Calculated properties

formula	space group	method	remark	ΔE_f [eV/atom]
Ag2CuSiSSe3	Cm	PET-OMat-S (machine-learned potential)	-	-0.26
Eu4SeTe3	R-3m	r²SCAN	-	-2.07
CoPt2NiAl4	Cmmm	r²SCAN	-	-0.78
CaMg5As4	P-3m1	r2SCAN+rVV10	-	-0.94
Rb2YBiTe4	P2/m	GGA-PBEsol	-	-0.99
Mo2BP	P63/mmc	GGA-PBEsol	-	-0.47
BePbGe2P4	I-4	DFT-LDA	doubtful: it includes the strain energy of another functional's geometry	0.08
Na5H4Cl	Immm	SevenNet-0 (machine-learned potential)	-	-0.49
CuAuCdGeTe4	I-4	DFT-LDA	-	-0.11
LiHfIrGe	F-43m	r²SCAN	-	-0.80
Hf2ZrIn3	Cmmm	PET-OMat-S (machine-learned potential)	-	-0.22
In4Al2As3Sb3	P3m1	r²SCAN	-	-0.32